We ran LAK on r2SCAN geometries on a Ga atom (neighbours O at 1.79, 1.82, 1.85 and 1.94 Å; nearest metal Ga at 3.01 Å; 2.51 Å from the defect) at interstitial H (charge +1; as a hydroxyl; nearest metals Zn at 2.5 Å, Ga at 2.5 Å, Zn at 2.5 Å, Ga at 2.7 Å and Zn at 3.0 Å) in low-density non-crystalline InGaZnO4 (mass density 5.53 g/cm³) (remark: such values missed their lab check; a learned potential made the glass; the sign means little, as η is near 1) and found that its ⁷¹Ga QCC (C_Q) is 19.0 MHz and its EFG asymmetry parameter η is 0.92.